At the MACE-MPA-0 (machine-learned potential) level, ordered PdNiSi0.5Ge1.5 [Pm, #6] ((001) in-plane biaxial strain of -1%) shows a volume of 14.5 Å³ per atom.
At the DFT-PBE level, LiBiO3 [R-3c] shows an electron band mass of 0.53 mₑ.
At the DFT-PBEsol level, an atomically thin sheet of VSeTe (uniaxial ΔL/L0 = +1.5% along the in-plane direction orthogonal to a shortest lattice vector) shows an avg. NN distance rNN of 2.541 angstrom, a thickness d from the bottommost to the topmost atom of 3.310 angstrom, a shortest V–X distance (X in the first shell) of 2.464 angstrom, a distance from V to its farthest first-shell neighbor of 2.706 angstrom and a lateral strain ε_lat (in-plane) of -0.463 %.
According to MACE-MPA-0 (machine-learned potential), BiAl3O6 [R3, #146] has an isotropic shear modulus μ (Hill approximation) of 83.53 GPa, a Hill Young's modulus EH of 215.5 GPa, an elastic stiffness constant C11 of 320.0 GPa, an elastic stiffness constant C12 of 132.9 GPa, an elastic stiffness constant C13 of 84.99 GPa and an elastic stiffness constant C33 of 298.9 GPa.